DFT-PBEsol predicts that TiW2 in Cmmm (remark: doubtful: it includes the strain energy of another functional's geometry) has a formation energy of 0.0 eV/atom.
DFT-PBEsol gives a neutral He interstitial in Na3PaF8 in I4/mmm (24-atom cell) a largest shift of a host atom of 0.030 Å.
DFT-PBEsol predicts that Be12Ta in #12 has a density of states within about 0.4 eV of the Fermi level of 0.189 states/eV per atom.
SevenNet-l3i5+D3(BJ) (machine-learned potential) gives a neutral In-on-K antisite in KInS2 in R-3m (28-atom cell, from the pure elements) a formation energy of 2.1 eV.
PBE+D3 gives a sheet of 1T-tin(IV) selenide (3-layer) an electron affinity of 5.3 eV. Experiment gives SnSe2 (P-3m1) an electron affinity of 5.18 eV (n-type).
DFT-PBE gives the (001) surface of NiSbS in P213 (8.8 Å film) a work function of 4.5 eV.
DFT-PBE predicts that rocksalt barium selenide (1 1 0) (d_slab = 9.4 Å) has an electron affinity of 2.0 eV. In the lab, BaSe (cubic, Fm-3m) shows an electron affinity of 0.95 eV (298 K).
DFT-PBE predicts that a sheet of Pd2PtSeS5 (remark: doubtful: it includes the strain energy of another functional's geometry) has an energy of mixing from Pt3SeS5 and Pd3SeS5 as such sheets of -0.206 meV/atom.
HSEsol gives GeSi5 (0 1 0) in #44 (H-terminated 11.6 Å slab) a computed smallest direct gap of 1.511 eV.
Stillinger-Weber (force field) gives CdZnTe2 in Cm a shear modulus (Hill average) of 20.22 GPa, a Young's modulus (Hill average) of 53.17 GPa, a Poisson's ratio (Hill average) of 0.315, a longitudinal speed of sound in a polycrystal of 3.594 km/s, a transverse speed of sound in a polycrystal of 1.869 km/s and an elastic Debye temperature of 198.1 K.
DFT-PBEsol gives a neutral Ti antisite on the Zr site (Ti_{Zr}) in ZrTiN2 in #166 (32-site supercell) a mean outward shift of the defect site's first shell of neighbours of -0.061 Å and a largest shift of a host atom of 0.066 Å.
DFT-PBE gives Si3Sb4 in #220 a lattice constant a of 9.144 Å.